r2SCAN+rVV10 predicts that a surface Mo atom (bonded to H, O and 10 Mo; 1.2 Å below the adsorbate-free surface's top heavy atom) beside reacted H2S (split into SH (on Mo) and H (on Mo)) on (110) surface of molybdenum with a 2×1 superstructure of oxygen in threefold hollows at half-monolayer coverage (adsorbed at an areal density of 0.89/nm²) (remark: other products may be lower) has a length of the Mo–H bond of 1.97 Å, a length of the Mo–O bond of 2.03 Å, a shortest Mo-Mo bond distance of 2.60 Å and a largest bonded Mo–Mo distance of 3.20 Å.